Simulation summary

HSE06 on r²SCAN geometries predicts that an O atom (bonded to 1 Ga and 2 Zn; 2.01 Å from the defect) at interstitial H (charge -1; as a hydroxyl; nearest metals Zn at 2.4 Å, Zn at 2.4 Å, Zn at 2.5 Å, Ga at 2.8 Å and In at 3.0 Å) in amorphous phase of In-Ga-Zn-O with 1:1:2 cation stoichiometry (remark: such values missed their lab check; a learned potential made the glass; it may ionize in a larger cell; metals trap two of the electrons, and in HSE06 such forms are almost never as stable as charge +1) has a quadrupole coupling C_Q of ¹⁷O of 4.39 MHz.
transition-state theory on RPBE with r²SCAN+rVV10's prefactor predicts that a single Ti adatom on Ru(0001) (remark: the same calculation in r2SCAN+rVV10 missed its lab check on barriers) has a rate per path of hopping in the easiest direction (25 °C) of 3.2e+06 s⁻¹, a rate per path of hopping in the easiest direction (100 °C) of 5.3e+07 s⁻¹, a rate per path of hopping in the easiest direction (250 °C) of 1.3e+09 s⁻¹ and a rate per path of hopping in the easiest direction (400 °C) of 7.5e+09 s⁻¹.
r²SCAN on HSE06 geometries gives a vacancy of Ge in rutile GeO2 (space group P42/mnm) (charge -2, spin 1, about Ci symmetry, nucleus: O with 2 Ge at 1.77 to 1.78 Å, 2.77 Å from the atom with the most spin, mean of 2 alike) a net spin on the atom (in its Voronoi cell) of 0.037 electrons.
r²SCAN+rVV10 predicts that ZnEt2 adsorbed on bare monoclinic ZrO2(-111) (non-dissociative adsorption, θ = 0.75 nm⁻²) (remark: not checked against measurements) has an adsorption energy (negative if bound) of -1.59 eV.
ωB97M-V//ωB97X-D3(BJ) gives the gas-phase dissociation Hf(vinyl)(OMe)3⁻ → Hf(OMe)3 + C2H3⁻ (remark: not checked against measurements; the ion is at best metastable) a dissociation energy at 0 K of 2.47 eV.
a collision-limit estimate on CCSD(T)//PBE0-D3(BJ) gives the gas-phase reaction CaBr2 → CaBr + Br (remark: not checked against measurements) a log10 of an upper bound on the high-pressure rate constant in s⁻¹ (200 °C) of -30.4, a log10 of an upper bound on the high-pressure rate constant in s⁻¹ (300 °C) of -22.2 and a log10 of an upper bound on the high-pressure rate constant in s⁻¹ (400 °C) of -16.5.
PBE0-D3(BJ) gives the gas-phase reaction Pd(EtCp)2 → Pd(EtCp) + EtCp (remark: a ground state's spin is unsure) a shortest Pd-C distance to the leaving ligand in the reactant of 2.359 Å, a longest Pd-C distance to the leaving ligand in the reactant of 2.379 Å, a total Wiberg-Mayer bond order to the leaving ligand of 0.89, a Bader charge on the leaving ligand in the reactant of -0.25 e and an electronic dissociation energy to unrelaxed fragments of 284 kJ/mol.
transition-state theory on optB88-vdW//r²SCAN+rVV10 gives the reaction [C6H5N]H* + Mo(NMe2)4 → [C6H5N]Mo(NMe2)3* + HNMe2 (Mo(NMe2)4 = tetrakis(dimethylamido)molybdenum) at a full inhibitor layer of aniline (bound by aniline → C6H6N* + ½ H2; 2.0 per nm²) on bare W(110) (1.48 nm² cell, gas at 10 Pa) (remark: not checked against measurements; with estimated vibrations) a log10 of the net rate per site in s⁻¹, ignoring competing reactions (150 °C) of -6.4, a log10 of the net rate per site in s⁻¹, ignoring competing reactions (250 °C) of -6.4 and a log10 of the net rate per site in s⁻¹, ignoring competing reactions (350 °C) of -6.3.
RPBE gives a pseudomorphic Pd overlayer on Ir(110) (remark: the same calculation in r2SCAN+rVV10 missed its lab check on wetting; this method wrongly makes the bulk metal magnetic) an energy per atom to add monolayer 1 from the unstrained bulk metal (negative if it wets) of -0.61 eV, an energy per atom to add monolayer 2 from the unstrained bulk metal of -0.14 eV, an energy per atom to add monolayer 3 from the unstrained bulk metal of 0.08 eV and a change in surface energy from the first monolayer, against the bulk metal of -0.92 J/m².
PBE0-D3(BJ)//ωB97X-D3(BJ) predicts that the gas-phase ion-pair formation e⁻ + Ni(CO)3(PMe3) → Ni(CO)2(PMe3)⁻ + CO⁺ + e⁻ (remark: not checked against measurements; the double hybrid and the other functionals disagree) has a thermochemical threshold energy at 0 K of 14.82 eV.
r²SCAN ΔSCF on r²SCAN+rVV10 geometries gives an N atom (bonded to 2 C and Zr) of intact adsorbed Zr(NEtMe)4 on bare MgO(100) (coverage 0.71 per nm²) (remark: not checked against measurements) a core-level N 1s binding-energy shift (relative to N bonded to 2 C and Zr in gaseous Zr(NEtMe)4) of -0.90 eV, an initial-state part of the N 1s shift (relative to N bonded to 2 C and Zr in gaseous Zr(NEtMe)4) of -0.14 eV and a final-state (screening) part of the N 1s shift (relative to N bonded to 2 C and Zr in gaseous Zr(NEtMe)4) of -0.76 eV.
r²SCAN+rVV10//rev-vdW-DF2 gives CH3C(O)CHCHCHC adsorbed on Rh(211) (remark: the same calculation in rev-vdW-DF2 missed its lab check; the slab's lower magnetic state isn't used) a formation energy (against CH4(g), H2O(g) and H2(g)) of 5.00 eV.
HSE06 on r²SCAN geometries gives an O atom (bonded to 1 In and 2 Ga; 3.68 Å from the defect) at interstitial H (charge +1; as a hydroxyl; nearest metals Ga at 2.3 Å, Zn at 2.4 Å, Ga at 2.5 Å, Zn at 2.7 Å and Ga at 2.9 Å) in amorphous phase of In-Ga-Zn-O with 1:2:1 cation stoichiometry (remark: such values missed their lab check; a learned potential made the glass) a quadrupole coupling C_Q of ¹⁷O of 5.81 MHz.
r2SCAN meta-GGA gives SnO2 (P42/mnm) doped on the O site at an atomic ratio Cl/(Cl+O) of 2.08% (1.1×10²¹ cm⁻³) (periodically repeated neutral impurities of C2v symmetry, r2SCAN lattice of the pure host, spin-orbit coupling not included) (remark: the same calculation in HSE06 missed its lab check; another form is close in energy, and other methods may prefer it) a calculated change in the band gap on doping (between the host-like band edges) of 0.004 eV.
rev-vdW-DF2 gives B2* on Ir(111) (remark: this method missed its lab check) a formation energy (against BH3(g) and H2(g)) of -2.80 eV.
r²SCAN-D4//ωB97X-D3(BJ) predicts that dissociative ionization of gas-phase AlH2(SiH3) by electron impact to give AlH(SiH3)⁺ + H + 2e⁻ (remark: not checked against measurements) has a thermochemical threshold energy at 0 K of 10.12 eV.